First-principles data

Formula; Space group; Case; Theory; Result
BaTaO2F3; P2_1; -; r2SCAN+rVV10; calculated energy band gap 4.94 eV
CoFeF6; P2_1/c; element: Co; PBEsol+U+V (U and V by linear response); highest PBEsol+U+V on-site magnetic moment 3.98 Bohr magnetons